[HSE06 on r²SCAN+rVV10 geometries] free-standing (100) slab of tetragonal (P42/nmc) HfO2 with 3 cation layers, Miller indices referred to a 3.6 × 3.6 × 5.2 Å cell, clean surface (remark: not checked against measurements; the film left that phase as it relaxed, and what it became depends on the search): excess energy per surface area (mean of both faces, relative to the crystal) = 1.383 J/m², energy relative to the bulk monoclinic (P21/c) phase = 1212.8 meV per cation, magnitude of the difference between its faces' vacuum levels = 0.00 eV